{"formula": "CsCl", "case": "(001) film, about 14 Å thick, with Tl for the outermost Cs", "xc": "optB88-vdW", "remark": "doubtful", "computed direct band gap [eV]": 2.399}
{"formula": "CoCuAl2", "sg": "P4/mmm", "case": "(110) facet, 4.0 Å thick", "xc": "DFT-PBEsol", "density of states within about 0.2 eV of the Fermi energy [states/eV per atom]": 0.718, "spin polarisation near the Fermi level [%]": -37.65, "maximum atom-resolved spin moment [μ_B]": 0.737}